Calculated properties

Formula, System, Theory, Remark, Estimated asymptotic outward kinetic energy of Zn for an initial recoil energy of 7.413 eV [eV], Estimated asymptotic outward kinetic energy of Zn for an initial recoil energy of 7.821 eV [eV]
bare zinc-blende ZnS(110), "recoil ejection of Zn from the surface, PKA: Zn with 3 Zn–S bonds to the surface, depth from topmost atom: 0.56 Å, direction: outward normal, cell: 1.22 nm², temperature: 0 K", r²SCAN molecular dynamics, not checked against measurements, 0.08, 0.76